DFT results

r2SCAN predicts that As substituting for Si at the coincidence interface of C54 TiSi2(001) with Ti-terminated TiN(111) (a single solute atom per 1.38 nm², 7:19 in-plane cell ratio, misoriented by 4.2°, TiN strained -3.1%/-3.6%, shortest axis taken as a and longest as c) (remark: not checked against measurements; an idealized interface, with no sites tried inside the TiN; may not be fully relaxed; the host has moments that may be an artifact; the interface was relaxed in a higher electronic state; the conductor would break within itself first) has a free surface segregation energy, bulk TiSi2 substitutional site → TiSi2 fracture surface (negative when surface-bound) of -0.85 eV.
r2SCAN gives P substituting for Ti at the coincidence interface of C54 TiSi2(001) with Si-terminated 3C-SiC(111) (a single solute atom per 0.59 nm², 3:7 in-plane cell ratio, misoriented by 10.7°, SiC strained 1.6%/1%, shortest axis taken as a and longest as c) (remark: not checked against measurements; an idealized interface, with no sites tried inside the SiC; the two sides sheared, so it depends on the coverage) a free surface segregation energy, bulk TiSi2 substitutional site → TiSi2 fracture surface (negative when surface-bound) of -3.82 eV.
r2SCAN gives As substituting for Si at the coincidence interface of C54 TiSi2(001) with Ru(0001) (area per solute atom 0.79 nm², surface unit cell ratio 1:3, rotation angle 29.9°, Ru strain 2% and 1.4%, axis convention a < b < c) (remark: not checked against measurements; an idealized interface, with no sites tried inside the Ru; the conductor would break within itself first) a free surface segregation energy, bulk TiSi2 substitutional site → TiSi2 fracture surface (negative when surface-bound) of -0.73 eV.
r2SCAN gives As substituting for Si at the coincidence interface of C54 TiSi2(001) with Ta-terminated WC-type TaN(0001) (a single solute atom per 1.38 nm², 7:19 in-plane cell ratio, misoriented by 4.2°, TaN strained -1.2%/-1.8%, shortest axis taken as a and longest as c) (remark: not checked against measurements; an idealized interface, with no sites tried inside the TaN; the host has moments that may be an artifact; the conductor would break within itself first) a free surface segregation energy, bulk TiSi2 substitutional site → TiSi2 fracture surface (negative when surface-bound) of -0.88 eV.
r2SCAN+rVV10 predicts that S substituting for Ti at the coincidence interface of C54 TiSi2(001) with two sheets of graphene (one solute atom per 0.59 nm², matched at 1:4 surface cells, rotated by 0.1°, graphene strained by -2.8% and -3.4%, with a the shortest axis and c the longest) (remark: not checked against measurements; an idealized interface, with no sites tried inside the graphene) has a free surface segregation energy, bulk TiSi2 substitutional site → TiSi2 fracture surface (negative when surface-bound) of -4.96 eV.
r2SCAN predicts that Si substituting for Ti at the metastable form of the coincidence interface of C54 TiSi2(001) with N-terminated wurtzite AlN(000-1) (one antisite atom per 0.79 nm², matched at 4:9 surface cells, rotated by 0.1°, AlN strained by 2.5% and 1.9%, with a the shortest axis and c the longest) (remark: not checked against measurements; an idealized interface, with no sites tried inside the AlN; the clean interface may be only metastable; the conductor would break within itself first) has a ΔE_seg (free surface) for an antisite atom moving from a bulk TiSi2 substitutional site onto the TiSi2 fracture surface, negative if bound of -3.83 eV.